rev-vdW-DF2 gives CHCCCHCCHO* + O* -> CHCCCHCCO* + OH* on Ir (100) (remark: close to its periodic image, so may depend on the cell's size) a C-H distance in the transition state (breaking bond) of 1.38 Å, a H-O distance in the transition state (forming bond) of 1.15 Å, a magnitude of the transition state's imaginary frequency (rigid slab) of 1023 cm-1, a net Bader charge on the adsorbate in the transition state of -1.17 e and a zero-point correction to the forward barrier of -0.16 eV.
rev-vdW-DF2 gives the forward step from cyclo[CCH2CH2CHCHCH2CH2CH]* to cyclo[CCH2CHCHCHCH2CH2CH]* + H* on the Al/Cu-terminated (101) surface of θ-CuAl2 a C-H distance in the transition state (breaking bond) of 1.61 Å, a magnitude of the transition state's imaginary frequency (rigid slab) of 889 cm-1, a net Bader charge on the adsorbate in the transition state of -1.50 e and a zero-point correction to the forward barrier of -0.19 eV.